Simulation summary

## NiPdZn2 (P4/mmm)
PBEsol results
line resistivity at 8 nm linewidth and 300 K (square cross-section): 10.7 μΩ-cm

## ThGeS (I4/mmm)
PBEsol results
line resistivity at 8 nm linewidth and 300 K (square cross-section): 31.5 μΩ-cm

## SrLaOs2N4 (P4/mmm)
PBEsol results
line resistivity at 8 nm linewidth and 300 K (square cross-section): 9.6 μΩ-cm

## Zr2NSe (P63/mmc)
PBEsol results
line resistivity at 8 nm linewidth and 300 K (square cross-section): 30.0 μΩ-cm